Computed values

compound  space group  method  net magnetic moment [μB per atom]
Cd2SeS  P3m1  HSE06  0.00